Simulation summary

Q: What does r2SCAN+rVV10 give for Hg2BrF3 (space group C2/m, No. 12)?
A: The n(Hg 5d) per atom summed over filled states is 9.9, the mercury 5d band centre (filled states only, valence band top at zero) is -4.36 eV, the n(Br 4p) per atom summed over filled states is 5.4, the bromine 4p band centre (filled states only, valence band top at zero) is -1.50 eV, the n(F 2p) per atom summed over filled states is 5.7 and the fluorine 2p band centre (filled states only, valence band top at zero) is -2.64 eV.

Task: estimate the r²SCAN result for MnFeGa (space group Pnma).
Answer: n(Mn 3d) per atom summed over filled states 5.7, barycentre of the filled part of the Mn 3d band referenced to the Fermi energy -2.51 eV, n(Fe 3d) per atom summed over filled states 6.8, barycentre of the filled part of the Fe 3d band referenced to the Fermi energy -2.41 eV, n(Ga 4s) per atom summed over filled states 1.3 and barycentre of the filled part of the Ga 4s band referenced to the Fermi energy -7.29 eV

Task: estimate the r2SCAN+rVV10 result for Al2Si2O5(OH)4 (space group Cc, No. 9).
Answer: n(Al 3p) per atom summed over filled states 0.7, aluminum 3p band centre (filled states only, valence band top at zero) -3.75 eV, n(H 1s) per atom summed over filled states 0.3, hydrogen 1s band centre (filled states only, valence band top at zero) -5.49 eV, n(Si 3p) per atom summed over filled states 0.9 and silicon 3p band centre (filled states only, valence band top at zero) -5.04 eV

Q: What does r²SCAN give for Sc4PtGe3 (space group Pmm2)?
A: The n(Ge 4p) per atom summed over filled states is 3.2 and the barycentre of the filled part of the Ge 4p band referenced to the Fermi energy is -2.92 eV.

Q: What does r2SCAN+rVV10 give for C17H23NO4 (space group P1)?
A: The n(N 2p) per atom summed over filled states is 3.1 and the nitrogen 2p band centre (filled states only, valence band top at zero) is -3.71 eV.

Task: estimate the r²SCAN result for Mg3Pd3Ga (space group R-3m, No. 166).
Answer: n(Pd 4d) per atom summed over filled states 9.6, barycentre of the filled part of the Pd 4d band referenced to the Fermi energy -3.63 eV, n(Ga 4s) per atom summed over filled states 1.3, barycentre of the filled part of the Ga 4s band referenced to the Fermi energy -6.98 eV, n(Ga 4p) per atom summed over filled states 2.7 and barycentre of the filled part of the Ga 4p band referenced to the Fermi energy -3.20 eV

Q: What does r2SCAN+rVV10 give for HgGaCl3 (space group P2_1, No. 4)?
A: The n(Hg 5d) per atom summed over filled states is 9.9, the mercury 5d band centre (filled states only, valence band top at zero) is -5.13 eV, the n(Ga 4s) per atom summed over filled states is 1.1, the gallium 4s band centre (filled states only, valence band top at zero) is -6.52 eV, the n(Ga 4p) per atom summed over filled states is 1.7 and the n(Cl 3p) per atom summed over filled states is 5.4.

Q: What does r²SCAN give for BaCa4Zn5 (space group P4/mmm)?
A: The n(Ba 5p) per atom summed over filled states is 6.0, the barycentre of the filled part of the Ba 5p band referenced to the Fermi energy is -14.02 eV, the n(Zn 3d) per atom summed over filled states is 10 and the barycentre of the filled part of the Zn 3d band referenced to the Fermi energy is -7.17 eV.

Q: What does r²SCAN give for Zr3CoIr2ZnAl2 (space group Amm2)?
A: The n(Zn 3d) per atom summed over filled states is 9.9, the barycentre of the filled part of the Zn 3d band referenced to the Fermi energy is -7.11 eV, the n(Al 3p) per atom summed over filled states is 2.4 and the barycentre of the filled part of the Al 3p band referenced to the Fermi energy is -3.06 eV.

Q: What does r²SCAN give for Cu3SnP7 (space group P2_1/m, No. 11)?
A: The n(Cu 3d) per atom summed over filled states is 9.7, the copper 3d band centre (filled states only, valence band top at zero) is -3.05 eV, the n(Sn 5s) per atom summed over filled states is 1.5, the tin 5s band centre (filled states only, valence band top at zero) is -7.49 eV, the n(Sn 5p) per atom summed over filled states is 2.5 and the tin 5p band centre (filled states only, valence band top at zero) is -3.82 eV.

Task: estimate the r²SCAN result for Ca2La2Y (space group P-3m1, No. 164).
Answer: n(La 5d) per atom summed over filled states 2.5, barycentre of the filled part of the La 5d band referenced to the Fermi energy -0.88 eV, n(La 4f) per atom summed over filled states 0.1, barycentre of the filled part of the La 4f band referenced to the Fermi energy -0.64 eV, n(Y 4d) per atom summed over filled states 1.8 and barycentre of the filled part of the Y 4d band referenced to the Fermi energy -0.87 eV

Task: estimate the r²SCAN result for ordered BaAu2Sn0.5Ge1.5 (space group P-4m2, No. 115).
Answer: n(Ba 5p) per atom summed over filled states 6.0, barycentre of the filled part of the Ba 5p band referenced to the Fermi energy -13.46 eV, n(Au 5d) per atom summed over filled states 9.6, barycentre of the filled part of the Au 5d band referenced to the Fermi energy -4.85 eV, n(Sn 5s) per atom summed over filled states 1.6 and barycentre of the filled part of the Sn 5s band referenced to the Fermi energy -7.22 eV

Q: What does r²SCAN give for FeNi3Pt2 (space group Fmmm)?
A: The n(Fe 3d) per atom summed over filled states is 6.5, the barycentre of the filled part of the Fe 3d band referenced to the Fermi energy is -3.61 eV, the n(Ni 3d) per atom summed over filled states is 8.8, the barycentre of the filled part of the Ni 3d band referenced to the Fermi energy is -2.10 eV, the n(Pt 5d) per atom summed over filled states is 9.1 and the barycentre of the filled part of the Pt 5d band referenced to the Fermi energy is -3.80 eV.

Q: What does r2SCAN+rVV10 give for NdScSb (space group I4/mmm, No. 139)?
A: The n(Nd 5d) per atom summed over filled states is 2.4, the barycentre of the filled part of the Nd 5d band referenced to the Fermi energy is -1.74 eV, the n(Sc 3d) per atom summed over filled states is 1.8, the barycentre of the filled part of the Sc 3d band referenced to the Fermi energy is -1.40 eV, the n(Sb 5s) per atom summed over filled states is 1.5 and the barycentre of the filled part of the Sb 5s band referenced to the Fermi energy is -9.83 eV.

Task: estimate the r²SCAN result for CdSbO2Cl (space group P2_1/m, No. 11).
Answer: n(Cd 4d) per atom summed over filled states 10, cadmium 4d band centre (filled states only, valence band top at zero) -7.25 eV, n(Sb 5s) per atom summed over filled states 1.6, antimony 5s band centre (filled states only, valence band top at zero) -6.12 eV, n(Sb 5p) per atom summed over filled states 1.5 and antimony 5p band centre (filled states only, valence band top at zero) -3.42 eV

Q: What does r2SCAN+rVV10 give for Bi2AlS4Cl (space group C2/m)?
A: The n(Bi 6s) per atom summed over filled states is 1.9, the bismuth 6s band centre (filled states only, valence band top at zero) is -9.76 eV, the n(Bi 6p) per atom summed over filled states is 2.1, the n(Al 3p) per atom summed over filled states is 1.7, the n(S 3p) per atom summed over filled states is 4.6 and the sulfur 3p band centre (filled states only, valence band top at zero) is -2.38 eV.

Q: What does r²SCAN give for ErIr3B2 (space group P6/mmm, No. 191)?
A: The n(Er 5d) per atom summed over filled states is 2.1, the barycentre of the filled part of the Er 5d band referenced to the Fermi energy is -3.36 eV, the n(Ir 5d) per atom summed over filled states is 7.8, the barycentre of the filled part of the Ir 5d band referenced to the Fermi energy is -3.78 eV, the n(B 2p) per atom summed over filled states is 2.5 and the barycentre of the filled part of the B 2p band referenced to the Fermi energy is -5.16 eV.

Task: estimate the r2SCAN+U result for Sr3CrSn2O9 (space group C2/m).
Answer: n(Cr 3d) per atom summed over filled states 3.9, chromium 3d band centre (filled states only, valence band top at zero) -3.05 eV, n(Sn 5s) per atom summed over filled states 0.6, tin 5s band centre (filled states only, valence band top at zero) -7.20 eV, n(Sn 5p) per atom summed over filled states 0.9 and tin 5p band centre (filled states only, valence band top at zero) -4.42 eV

Q: What does r²SCAN give for MnRuRhAl (space group F-43m)?
A: The n(Mn 3d) per atom summed over filled states is 5.5, the barycentre of the filled part of the Mn 3d band referenced to the Fermi energy is -2.81 eV, the n(Ru 4d) per atom summed over filled states is 7.6, the barycentre of the filled part of the Ru 4d band referenced to the Fermi energy is -2.43 eV, the n(Rh 4d) per atom summed over filled states is 8.4 and the barycentre of the filled part of the Rh 4d band referenced to the Fermi energy is -2.97 eV.

Q: What does r²SCAN give for HgMnIO6 (space group C2)?
A: The n(Hg 5d) per atom summed over filled states is 9.9, the barycentre of the filled part of the Hg 5d band referenced to the Fermi energy is -6.07 eV, the n(Mn 3d) per atom summed over filled states is 4.9, the barycentre of the filled part of the Mn 3d band referenced to the Fermi energy is -3.47 eV, the n(I 5p) per atom summed over filled states is 1.4 and the barycentre of the filled part of the I 5p band referenced to the Fermi energy is -7.98 eV.

Task: estimate the r²SCAN result for AcBeZrN3 (space group P2_1/m, No. 11).
Answer: n(Ac 6d) per atom summed over filled states 1.3, actinium 6d band centre (filled states only, valence band top at zero) -2.61 eV, n(Ac 5f) per atom summed over filled states 0.4, actinium 5f band centre (filled states only, valence band top at zero) -1.93 eV, n(Zr 4d) per atom summed over filled states 2.0 and zirconium 4d band centre (filled states only, valence band top at zero) -2.74 eV

Task: estimate the r²SCAN result for BaCa2LaNi (space group P4/mmm, No. 123).
Answer: n(Ba 5p) per atom summed over filled states 6.0, barycentre of the filled part of the Ba 5p band referenced to the Fermi energy -14.46 eV, n(La 5d) per atom summed over filled states 2.8, barycentre of the filled part of the La 5d band referenced to the Fermi energy -1.25 eV, n(La 4f) per atom summed over filled states 0.2 and barycentre of the filled part of the La 4f band referenced to the Fermi energy -1.39 eV

Q: What does r²SCAN give for Sc4AsSeS2 (space group P2/m, No. 10)?
A: The n(Sc 3d) per atom summed over filled states is 1.9, the barycentre of the filled part of the Sc 3d band referenced to the Fermi energy is -3.43 eV, the n(As 4s) per atom summed over filled states is 1.6, the barycentre of the filled part of the As 4s band referenced to the Fermi energy is -11.74 eV, the n(As 4p) per atom summed over filled states is 4.1 and the barycentre of the filled part of the As 4p band referenced to the Fermi energy is -3.48 eV.

Task: estimate the r²SCAN result for ordered TiPdIn0.5Ga0.5 (space group P-6m2, No. 187).
Answer: n(In 5p) per atom summed over filled states 2.5, barycentre of the filled part of the In 5p band referenced to the Fermi energy -3.00 eV, n(Ga 4s) per atom summed over filled states 1.2, barycentre of the filled part of the Ga 4s band referenced to the Fermi energy -6.95 eV, n(Ga 4p) per atom summed over filled states 2.5 and barycentre of the filled part of the Ga 4p band referenced to the Fermi energy -3.08 eV

Task: estimate the r2SCAN+rVV10 result for Rb2SnAs2 (space group Ibam, No. 72).
Answer: n(Rb 4p) per atom summed over filled states 6.0, rubidium 4p band centre (filled states only, valence band top at zero) -11.79 eV, n(Sn 5s) per atom summed over filled states 1.3, tin 5s band centre (filled states only, valence band top at zero) -7.57 eV, n(Sn 5p) per atom summed over filled states 2.3 and n(As 4s) per atom summed over filled states 1.7

Q: What does r2SCAN+rVV10 give for C14H10N2Se (space group C2/c)?
A: The n(Se 4p) per atom summed over filled states is 3.7 and the selenium 4p band centre (filled states only, valence band top at zero) is -2.56 eV.

Task: estimate the r²SCAN result for Zr3CoNiPtAl3 (space group P-6, No. 174).
Answer: n(Pt 5d) per atom summed over filled states 8.9, barycentre of the filled part of the Pt 5d band referenced to the Fermi energy -4.09 eV, n(Al 3p) per atom summed over filled states 2.4 and barycentre of the filled part of the Al 3p band referenced to the Fermi energy -2.98 eV

Task: estimate the r²SCAN result for CaMg4Sn5 (space group P4/mmm, No. 123).
Answer: n(Sn 5s) per atom summed over filled states 1.8, barycentre of the filled part of the Sn 5s band referenced to the Fermi energy -7.18 eV, n(Sn 5p) per atom summed over filled states 3.4 and barycentre of the filled part of the Sn 5p band referenced to the Fermi energy -2.76 eV

Q: What does r2SCAN+rVV10 give for CaLa2SbN (space group P4/mmm, No. 123)?
A: The n(La 5d) per atom summed over filled states is 2.1, the barycentre of the filled part of the La 5d band referenced to the Fermi energy is -2.50 eV, the n(La 4f) per atom summed over filled states is 0.2, the barycentre of the filled part of the La 4f band referenced to the Fermi energy is -2.31 eV, the n(Sb 5s) per atom summed over filled states is 1.5 and the barycentre of the filled part of the Sb 5s band referenced to the Fermi energy is -9.88 eV.

Task: estimate the r2SCAN+rVV10 result for La4OsBr4 (space group C2/c, No. 15).
Answer: n(La 5d) per atom summed over filled states 2.0, lanthanum 5d band centre (filled states only, valence band top at zero) -2.24 eV, n(La 4f) per atom summed over filled states 0.2, lanthanum 4f band centre (filled states only, valence band top at zero) -2.18 eV, n(Os 5d) per atom summed over filled states 6.8 and osmium 5d band centre (filled states only, valence band top at zero) -2.07 eV

Q: What does r²SCAN give for Ba6PdPtAu (space group P-31c, No. 163)?
A: The n(Au 5d) per atom summed over filled states is 9.9 and the barycentre of the filled part of the Au 5d band referenced to the Fermi energy is -4.61 eV.

Q: What does r2SCAN+rVV10 give for CsSmCdSe3 (space group Cmcm)?
A: The n(Cs 5p) per atom summed over filled states is 6.0, the cesium 5p band centre (filled states only, valence band top at zero) is -7.84 eV, the n(Sm 5d) per atom summed over filled states is 1.9, the n(Cd 4d) per atom summed over filled states is 10, the cadmium 4d band centre (filled states only, valence band top at zero) is -8.03 eV and the n(Se 4p) per atom summed over filled states is 4.9.